{"compound": "Ti3HfCN3", "space_group": "R3m", "method": "optB88-vdW", "density of states within about 0.4 eV of the Fermi level [states/eV per atom]": 0.365}